Computed values

formula  case  theory  remark  Ea (relative to the adsorbed state) [eV]  ETS − E(separated reactants) [eV]  reverse barrier relative to an intermediate state [eV]  energetic span of the reaction path, desorption included (largest rise from any state to a later one) [eV]
silanol-terminated SiO2(101) in the α-cristobalite structure, αOH = 4.9 OH/nm² (single silanols only)  reaction O-WF5* + BH3 → O-WHF4* + BH2F (ligand swap with a co-reactant; following O-H* + WF6 → O-WF5* + HF; the grafted W is bonded to one O of the surface), cell cross-section 1.63 nm² parallel to the surface  r²SCAN+rVV10  not checked against measurements; a higher saddle may lie on the way; a lower path may exist  0.85  -0.07  0.49  1.14